r2SCAN gives ThIr2B2 (Fddd) a ρ of 14.03 g/cm^3, an energy relative to competing phases of -4 meV per atom, a cohesion energy of 7.33 eV per atom and an electronic density of states at the Fermi level N(EF) of 0.48 per eV per atom. PBE gives KNi4H2Se2 (Cmmm, #65) a ρ of 5.71 g/cm^3, a cohesion energy of 3.61 eV per atom and an electronic density of states at the Fermi level N(EF) of 0.82 per eV per atom.